Compound  Case  Theory  Remark  Result
Zr(NMe2)4 adsorbed on hydroxylated wurtzite ZnO(0001), with 5.6 bridging OH per nm²  coverage 0.92 per nm², intact  r²SCAN+rVV10  the slab has an unscreened polarization field; a bond of the surface opens  shortest bond length between an Zr atom of the adsorbate and an O atom of the surface 2.24 Å; shortest bond length between an N atom of the adsorbate and an Zn atom of the surface 2.05 Å; largest Δr(Zr–N) upon adsorption 0.210 Å; largest Δr(C–N) upon adsorption 0.029 Å; largest Δr(C–H) upon adsorption 0.010 Å
gas-phase dissociative ionization e⁻ + BCl2(iPr-amd) → BCl2 + iPr-amd⁺ (rearranged) + 2 e⁻  iPr-amd: N,N'-diisopropylacetamidinato  ωB97M-V//ωB97X-D3(BJ)  not checked against measurements  thermodynamic threshold energy at 0 K 11.01 eV
Zr-site Al near the a-ZrO<sub>2</sub>/a-Al<sub>2</sub>O<sub>3</sub> interface  4.7 Å into the amorphous ZrO2 from interface 1, at a site bonded to 6 O  TASK  one site in one model; a metastable level in HSE06; the glass itself may hold the carrier; the same calculation in HSE06 missed its lab check  thermodynamic charge-state transition energy (0/-1) measured from the valence band top of amorphous ZrO<sub>2</sub> 0.11 eV
a-In–Ga–Zn–O with cation ratio In:Ga:Zn = 1:4:1  In atom (neighbours O at 2.07, 2.09, 2.12, 2.27 and 2.28 Å; nearest metal Ga at 2.97 Å; 3.85 Å from the defect) at an O vacancy holding one H (charge 0; as H on metal; the missing O was bonded to 1 In and 2 Ga; nearest metals Ga at 1.7 Å, In at 2.2 Å, Ga at 2.9 Å, Ga at 3.2 Å and Ga at 3.6 Å)  LAK on r²SCAN geometries  not checked against measurements; a learned potential made the glass; it may ionize in a larger cell; the isotropic part lacks core polarization; this form is never the stable one in HSE06  isotropic hyperfine constant A<sub>iso</sub> of ¹¹⁵In 89.0 MHz; smallest-magnitude principal value of the ¹¹⁵In hyperfine tensor 88.0 MHz; middle eigenvalue of the In-115 hyperfine matrix (ordered by magnitude) 89.0 MHz; strongest principal hyperfine coupling to the indium-115 nucleus 89.0 MHz
near-interface C dangling bond (C_3 back-bonds) at SiO<sub>2</sub>/diamond(111)  0.9 Å into the diamond from interface 1  HSE06  one site in one model; one charge is only metastable; this method failed its lab check on Si and SiC  transition level above valence band of diamond (+1/0) -0.05 eV
a-In<sub>2</sub>O<sub>3</sub>  In atom (bonded to 5 O at 2.07 to 2.23 Å), defect-free, quenched sample 7  r²SCAN  such values missed their lab check, which had only other elements; a learned potential made the glass  ¹¹⁵In quadrupole coupling C_Q (eQV_zz/h) 198 MHz; quadrupole asymmetry parameter η 0.46
single rhodium atom on the (211) face of molybdenum  -  transition-state theory on PBEsol with r²SCAN+rVV10's prefactor  the same calculation in r2SCAN+rVV10 missed its lab check on barriers  per-path rate constant for hopping in the lowest-barrier direction at 25 °C 55000 s⁻¹; per-path rate constant for hopping in the lowest-barrier direction at 100 °C 1.8e+06 s⁻¹; per-path rate constant for hopping in the lowest-barrier direction at 250 °C 9.8e+07 s⁻¹; per-path rate constant for hopping in the lowest-barrier direction at 400 °C 8.9e+08 s⁻¹
GaN(10-10) with Ga–F and N–H capping, one per top atom, after 2.0 N per nm² have each given way to 3 F  reaction N(surface) + 3/2 F2(g) → 3 F(surface) + 1/2 N2(g), 0.99 nm² cell  HSE06//r²SCAN+rVV10  not checked against measurements; a rebuilt layer, which a real surface needn't reach  cumulative average reaction energy up to this coverage, starting from zero -8.60 eV